Calculated properties

## process HCl + GeCl(OH)2(OGeH3) → GeH3(OH) + GeCl2(OH)2 in the aqueous phase, non-ionized species at 1 mol·L⁻¹ in pure water, solvent not modeled explicitly
PBE0-D3(BJ)/SMD//B3LYP-D4 results
remark: checked against only a few measurements
ΔrG(25 °C): -30.9 kJ/mol

## process Cl2 + SiH2(SiH3)2 → SiH3Cl + SiH2Cl(SiH3) in the aqueous phase, non-ionized species at 1 mol·L⁻¹ in pure water, solvent not modeled explicitly
LC-ωPBE-D3(BJ)/SMD//B3LYP-D4 results
remark: checked against only a few measurements
ΔrG(25 °C): -350.8 kJ/mol